With r2SCANh, we obtain for TlAcSe2 (R-3m) a magnetic moment per atom of 0.00 μB/atom.
Calculations on KHPO3F (P21/c) with r2SCAN+rVV10 yield a magnetic moment per atom of 0.00 μB/atom.
With PBE, we obtain for LaPtAl2Ge (I4mm) a magnetic moment per atom of 0.00 μB/atom.
Calculations on RbCuHfS3 (Cmcm) with PBE yield a magnetic moment per atom of 0.00 μB/atom.
Calculations on YMgTa2N4 (Pnnm) with r2SCAN yield a magnetic moment per atom of 0.00 μB/atom.
Calculations on CuICl (P21/c) with r2SCAN+rVV10 yield a magnetic moment per atom of 0.00 μB/atom.
Calculations on MnReCl6 (P-31m) with r2SCAN+U yield a magnetic moment per atom of 0.00 μB/atom.
Calculations on CsAcMo2O8 (P-3m1) with HSE06 yield a magnetic moment per atom of 0.00 μB/atom.
Calculations on NiMnFeF6 (P312) with r2SCAN+U yield a magnetic moment per atom of 0.78 μB/atom.
With PBE, we obtain for CsCrS2 (R-3m) a magnetic moment per atom of 0.00 μB/atom.
With HSE06+D3, we obtain for NaSbTeSe (Cm) a magnetic moment per atom of 0.00 μB/atom.
With r2SCAN+rVV10, we obtain for TlRa2Br5 (I4/mcm) a magnetic moment per atom of 0.00 μB/atom.
With r2SCAN+rVV10, we obtain for BaAg2SiS4 (I222) a magnetic moment per atom of 0.00 μB/atom.
With r2SCAN, we obtain for Ba2Ag2NiO2Se2 (I4/mmm) a magnetic moment per atom of 0.00 μB/atom.
With r2SCAN, we obtain for A-site-ordered perovskite YCu3Mn4O12 a magnetic moment per atom of 0.50 μB/atom. In the lab, it shows a saturation moment per atom of 0.47 μB.
With r2SCAN, we obtain for orpiment (arsenic trisulfide) (P21/c) a magnetic moment per atom of 0.00 μB/atom.
With r2SCAN, we obtain for TiIr3Te6 (P-31c) a magnetic moment per atom of 0.11 μB/atom.
With r2SCAN, we obtain for Ba3Ir2O9 (R-3m) a magnetic moment per atom of 0.00 μB/atom.
With HSEsol, we obtain for lead bromide (PbBr2) (P21/m) a magnetic moment per atom of 0.00 μB/atom.
Calculations on Lu2ZnGeO6 (P21/c) with r2SCAN yield a magnetic moment per atom of 0.00 μB/atom.
With HSEsol, we obtain for CsAgBrCl2 (I4/mmm) a magnetic moment per atom of 0.00 μB/atom.
Calculations on KRu4O8 (I4/m) with r2SCAN yield a magnetic moment per atom of 0.00 μB/atom.
With r2SCAN, we obtain for KTcCl4 (Cm) (remark: the magnetic order is undecided) a magnetic moment per atom of 0.00 μB/atom.
With r2SCAN, we obtain for MnRh2H3 (Cmmm) a magnetic moment per atom of 0.00 μB/atom.
Calculations on Ca3La3Tl2N2 (Cmmm) with PBE yield a magnetic moment per atom of 0.00 μB/atom.
Calculations on LiMnNi2 (Fm-3m) with r2SCAN yield a magnetic moment per atom of 1.14 μB/atom.
Calculations on Lu2CdO4 (Fd-3m) with HSE06 yield a magnetic moment per atom of 0.00 μB/atom.
With r2SCAN, we obtain for ZrPtAl (P-6m2) a magnetic moment per atom of 0.00 μB/atom.
With r2SCAN+U, we obtain for MnF2 (P-3m1) (remark: the magnetic order is undecided) a magnetic moment per atom of 1.67 μB/atom.
With r2SCAN, we obtain for MgIr4Zn3 (P4/mmm) a magnetic moment per atom of 0.00 μB/atom.
With r2SCAN, we obtain for LiNbRuIn (F-43m) a magnetic moment per atom of 0.00 μB/atom.
With r2SCAN, we obtain for Y2MgSiO6 (P21/c) a magnetic moment per atom of 0.00 μB/atom.